Calculated properties

A neutral N-site vacancy (site 1 of 4) in Zn3GaAlN4 [Cc] (pure-element reservoirs, 36-atom supercell) was studied in DFT-PBEsol, where its defect formation enthalpy ΔHf equals 2.51 eV.

A neutral In-on-Ba antisite (18-fold site) in Ba3In5 [P63/mmc] (32-atom cell, Ba-rich) was studied in MACE-MPA-0 (machine-learned potential), where its defect formation enthalpy ΔHf equals 2.21 eV.

A neutral Zr-site vacancy (site 2 of 2) in ordered Zr3Ga0.5Al0.5 [P-6m2] (pure-element reservoirs, 24-atom supercell) was studied in DFT-r2SCAN, where its defect formation enthalpy ΔHf equals 1.88 eV.

Within DFT-HSE06, a neutral O-site vacancy (3-fold site) in SrFeO2Cl [C2/m] (pure-element reservoirs, 30-atom supercell) (remark: not the ground state; doubtful: it includes the strain energy of another functional's geometry) is found to have a defect formation enthalpy ΔHf of 3.65 eV.